Computed values

Compound; Case; Theory; Remark; Result
the reaction HCOOH* → HCO* + OH* on Ru(0001) precovered with 2.9 tmm per nm²; 1.02 nm² cell, tmm: trimethylenemethane; rev-vdW-DF2; "this method missed its lab check on clean surfaces' barriers; any barrier to entering the layer is left out"; energy of the transition state relative to the gas-phase reactant -0.30 eV
H abstraction from adsorbed Mo((CH3)3CN)2(N(CH3)2)2, giving Mo((CH3)3CN)2(CH3NCH2)(N(CH3)2)* and H*, on Mo(321) at a CH3 precoverage of 5.4 nm⁻²; A = 1.67 nm²; r2SCAN+rVV10//rev-vdW-DF2; "the same calculation in rev-vdW-DF2 missed its lab check on clean surfaces' barriers; the barrier may be far too high, as the path may not begin at the reactant's lowest pose; the layer rearranges into a higher form than its reference, and a lower one may exist; the search may have missed a lower arrangement of the layer"; energy of the transition state relative to the gas-phase reactant -1.19 eV
reaction Si3H8* → SiH3SiH2* + SiH3* on Ru/Si-terminated CsCl-type RuSi(110) precovered with 3.1 PF3 per nm²; A = 0.97 nm²; RPBE//rev-vdW-DF2; "the saddle has no imaginary mode on a rigid slab; the barrier may be too low, as DFT didn't follow the whole path"; "energy of the transition state relative to the gas-phase reactant 0.72 eV; energy of the transition state less that on the clean surface, both relative to the gas 1.95 eV"
the reaction AlI3* → AlI2* + I* on Al-terminated Al3Ta(110) precovered with 17.9 Ta per nm²; 1.4 nm² cell; r2SCAN+rVV10//rev-vdW-DF2; "the same calculation in rev-vdW-DF2 missed its lab check on clean surfaces' barriers; further bonds break past the saddle"; "energy of the transition state relative to the gas-phase reactant -4.74 eV; energy of the transition state less that on the clean surface, both relative to the gas -2.35 eV"